## ThCuGeP in P4/nmm
r2SCAN results
net moment: 0.00 μB per atom

## EuTl2Sb2 in P-3m1
r2SCAN results
remark: the magnetic order is undecided
net moment: 1.41 μB per atom

## SnP in I4mm
r²SCAN+rVV10 results
net moment: 0.00 μB per atom

## Mg2AlO2(BO3) in P2/m
r2SCAN results
net moment: 0.00 μB per atom

## B33 ZrNi
r2SCAN results
net moment: 0.00 μB per atom

## cerussite (PbCO3) in Pnma
r2SCAN results
net moment: 0.00 μB per atom

## Ba3Ir2Ga in P-31m
r2SCAN results
net moment: 0.00 μB per atom

## NpSbTe in P4/nmm
r2SCAN results
remark: the magnetic order is undecided
net moment: 0.00 μB per atom

## KCu4S3 in P4/mmm
PBE results
net moment: 0.00 μB per atom

## CsLiIr4Si4 in P4mm
PBE results
net moment: 0.00 μB per atom

## NiPtSi in P-62m
r2SCAN results
net moment: 0.00 μB per atom

## EuMg2N2 in P-3m1
r2SCAN results
remark: the magnetic order is undecided
net moment: 1.40 μB per atom